{"formula": "Zr2CH(0001) slab", "sg": "P3m1, No. 156", "xc": "r2SCAN meta-GGA", "CO adsorption energy (r2SCAN) [eV]": -2.97}
{"formula": "MnPt5", "sg": "Cmmm", "case": "(131) surface, slab: large", "xc": "r2SCAN meta-GGA", "CO adsorption energy (r2SCAN) [eV]": -1.86}
{"formula": "PtGe2(101) slab", "sg": "Pnnm, No. 58", "xc": "r2SCAN meta-GGA", "CO adsorption energy (r2SCAN) [eV]": -1.211}
{"formula": "Ti3O5", "sg": "Cmcm", "case": "(023) surface", "xc": "r2SCAN meta-GGA", "CO adsorption energy (r2SCAN) [eV]": -0.777}
{"formula": "Ni3Sn2Sb", "sg": "Cmcm, No. 63", "xc": "r2SCAN meta-GGA", "remark": "−1.42 eV and −1.70 eV on other faces", "CO adsorption energy (r2SCAN) [eV]": -1.66}
{"formula": "LaIr2Ga3(100) slab", "sg": "Cmcm, No. 63", "xc": "r2SCAN meta-GGA", "CO adsorption energy (r2SCAN) [eV]": -1.09}
{"formula": "Ta2GaC MAX phase", "xc": "r2SCAN meta-GGA", "remark": "−1.65 eV on another face", "CO adsorption energy (r2SCAN) [eV]": -2.803}
{"formula": "Pt2Au3(0001) slab", "sg": "R-3m, No. 166", "xc": "r2SCAN meta-GGA", "CO adsorption energy (r2SCAN) [eV]": -0.479}
{"formula": "Ti5Sn2N3(01-18) slab", "sg": "R-3m, No. 166", "xc": "r2SCAN meta-GGA", "CO adsorption energy (r2SCAN) [eV]": -2.604}
{"formula": "SrMg3Ga(010) slab", "sg": "P2_1/m, No. 11", "xc": "r2SCAN meta-GGA", "CO adsorption energy (r2SCAN) [eV]": -1.34}
{"formula": "NdNi2Si", "sg": "Cmcm", "xc": "r2SCAN meta-GGA", "CO adsorption energy (r2SCAN) [eV]": -2.06, "r2SCAN adsorption energy of H relative to that of CO [eV]": 1.42}
{"formula": "SmPt2Cu3(0001) slab", "sg": "P6/mmm, No. 191", "case": "slab: large", "xc": "r2SCAN meta-GGA", "CO adsorption energy (r2SCAN) [eV]": -1.616}
{"formula": "L12 Pt3In(111) slab", "xc": "r2SCAN meta-GGA", "CO adsorption energy (r2SCAN) [eV]": -2.057}
{"formula": "δ′-Ti2N", "sg": "I41/amd", "xc": "r2SCAN meta-GGA", "remark": "−3.46 eV on another face", "CO adsorption energy (r2SCAN) [eV]": -4.565}
{"formula": "Nb5C4N", "sg": "I4/m, No. 87", "case": "slab: large", "xc": "r2SCAN meta-GGA", "remark": "−1.21 eV on another face", "CO adsorption energy (r2SCAN) [eV]": -0.883}
{"formula": "Pt2Sn3", "sg": "P63/mmc", "case": "(0001) surface, slab: large", "xc": "r2SCAN meta-GGA", "CO adsorption energy (r2SCAN) [eV]": -0.41}
{"formula": "Co3Pt5(221) slab", "sg": "Cmmm, No. 65", "xc": "r2SCAN meta-GGA", "CO adsorption energy (r2SCAN) [eV]": -1.655}
{"formula": "TaMnPt6", "sg": "P4/mmm", "case": "(112) surface", "xc": "r2SCAN meta-GGA", "CO adsorption energy (r2SCAN) [eV]": -1.96, "C adsorption energy (r2SCAN) [eV]": 1.83, "r2SCAN adsorption energy of C relative to that of CO [eV]": 3.79}
{"formula": "Mo2BC(010) slab", "sg": "Cmcm, No. 63", "case": "slab: large", "xc": "r2SCAN meta-GGA", "CO adsorption energy (r2SCAN) [eV]": -1.447}
{"formula": "SrNi2Ga5", "sg": "Immm", "case": "(100) surface, slab: large", "xc": "r2SCAN meta-GGA", "CO adsorption energy (r2SCAN) [eV]": -1.656}
{"formula": "Pt3Ga(101) slab", "sg": "P4/mbm, No. 127", "xc": "r2SCAN meta-GGA", "CO adsorption energy (r2SCAN) [eV]": -1.99}
{"formula": "B2 TiTc(110) slab", "xc": "r2SCAN meta-GGA", "CO adsorption energy (r2SCAN) [eV]": -2.515}
{"formula": "TaPt3(100) slab", "sg": "P2_1/m, No. 11", "xc": "r2SCAN meta-GGA", "CO adsorption energy (r2SCAN) [eV]": -1.55}
{"formula": "PrPdAu(001) slab", "sg": "C2/m, No. 12", "xc": "r2SCAN meta-GGA", "CO adsorption energy (r2SCAN) [eV]": -0.67}